- protonolysis reaction AlCl3(g) + N2H4(g) → Al(NH2NH)Cl2(g) + HCl(g): CCSD(T)//ωB97X-D3(BJ) molar reaction enthalpy Δ_rH at T = 298 K 38.6 kJ/mol
- the reaction CH3CH(CH3)OH* → CH3C(CH3)OH* + H* on W(110): harmonic transition-state theory on r2SCAN+rVV10//rev-vdW-DF2 (remark: the same calculation in rev-vdW-DF2 missed its lab check on barriers) log10(k_f/s⁻¹) at 200 °C 5.0, log10(k_f/s⁻¹) at 300 °C 6.2, log10(k_f/s⁻¹) at 400 °C 7.1, log10 of the reverse rate coefficient in s⁻¹ per surface site at 300 °C, for unit coverages of the reacting species 2.1, log10 of the probability of reaction per surface impingement from the gas at 300 °C -0.4